Computed values

r2SCAN with HSE06's shift predicts that amorphous Sn0.57In0.43O1.78 (remark: a learned potential made the glass) has a real part of the refractive index at 633 nm of 2.088.
r2SCAN+rVV10 gives ZrO2–Bi2O3 glass (83 mol% ZrO2, 17 mol% Bi2O3) (remark: a learned potential made the glass) a density of 6.564 g/cm^3, an E of 106 GPa, an average cation coordination number of 6.23, an avg. bond length of 2.186 Å and a ΔEf of -3.05 eV per atom.
r2SCAN gives amorphous In59Hf18Zn18Ga5 oxide (remark: a learned potential made the glass) a static relative permittivity of 16.4.
r2SCAN+rVV10 predicts that amorphous Si0.69Li0.26Zn0.05O1.56 (remark: a learned potential made the glass) has a density of 2.415 g/cm^3, an E of 63.0 GPa, an average cation coordination number of 3.90, an avg. bond length of 1.731 Å and a ΔEf of -2.82 eV per atom.